According to HSE06 ΔSCF on r²SCAN geometries, an O atom (neighbours Ga at 1.81 Å (which has 4 O), Ga at 1.83 Å (4 O), Zn at 2.08 Å (5 O); 2.68 Å from the defect) at an O vacancy (charge 0; the missing O was bonded to 3 Ga; nearest metals Ga at 1.6 Å, Ga at 1.7 Å, Ga at 2.3 Å, Ga at 3.2 Å and Ga at 3.3 Å) in amorphous Ga-Zn-O with Ga:Zn = 5:1 (remark: not checked against measurements; a learned potential made the glass; includes a lasting rearrangement of the glass) has an O 1s core-level binding energy shift relative to the O average in the defect-free film of -0.26 eV.

At the PBEsol ΔSCF on HSE06 geometries level, an O atom (bonded to 3 Hf at 2.00 to 2.29 Å; 2.4 Å from the defect's centre; 1.7 Å into the amorphous HfO2 from the interface) at interstitial H (charge -1; 0.4 Å into the amorphous SiO2 from the interface) in a stack of amorphous HfO2 on amorphous SiO2 (remark: atoms' shifts narrowly missed their lab check; one small model of the interface; includes a wider rearrangement of the stack; not converged with the cell's size) shows an O 1s binding energy shift relative to the average inside the defect-free amorphous HfO2 of -0.71 eV and an initial-state component of the O 1s binding-energy shift, referenced to the average peak position inside the pristine a-HfO2 of -0.68 eV.

According to HSE06 ΔSCF on r²SCAN+rVV10 geometries, an O atom (in C10H24N3O3W; bonded to O and C) of the adsorbed product of the step O-W(NtBu)2(NMe2)* + O3 → O-W(NtBu)2(NMeCH2-OOOH)* (earlier: W(NtBu)2(NMe2)2 binds at O-H and loses NMe2 as HNMe2) on OH-terminated α-cristobalite SiO2(101) bearing 4.9 single Si–OH groups per square nanometer (adsorbate coverage of 0.61 per nm²) (remark: not checked against measurements; the product may have lower forms; less sure, as electrons probably drifted into a level that the hole pulls down) has an O 1s core-level shift with respect to O bound to another O in gaseous O3 of -2.26 eV.

According to PBEsol ΔSCF on r²SCAN geometries, Ca on Hf's site next to interstitial H in monoclinic HfO2 (P21/c) (charge -1, atom: O with 1 H at 0.99 Å, 2 Hf at 2.09 to 2.22 Å and 1 Ca at 2.30 Å, 1.0 Å from the defect) (remark: such values missed their lab check) has an O 1s core-level shift relative to the same site in the perfect crystal of 1.24 eV and an O 1s core-level shift with respect to the site-averaged pristine bulk value of 1.00 eV.